Calculated properties

Within BEEF-vdW on rev-vdW-DF2 geometries, an ordered monolayer of C6H6O (R-OH → RO* + H*, R = phenyl, H* on a surface anion) on bare α-Al2O3(0001) (5.11 molecules per nm², 2 per cell) (remark: not checked against measurements) is found to have a reaction energy per molecule (from the uncoated surface and the gas, negative if favourable) of -1.70 eV.
Within ωB97M-V//ωB97X-D3(BJ), gaseous Rh(NMe2)3⁻ (anion of: tris(dimethylamido)rhodium) is found to have a ground-state spin multiplicity of 2.
Within LAK, a Mo(110)/a-SiO2/Mo(110) sandwich structure with 1.8 additional oxygen atoms per square nanometre (interface no. 1) (remark: one small model of the interface; the same calculation in HSE06 failed its lab check) is found to have an electron barrier from the Fermi level to the oxide's CBM of 2.46 eV.
Bi_i in amorphous TaN (inserted into the largest voids, then relaxed, average over sites) was studied in RPBE on r2SCAN geometries (remark: not checked against measurements; a learned potential made the glass), where its solution energy (against bulk Bi) equals 2.50 eV.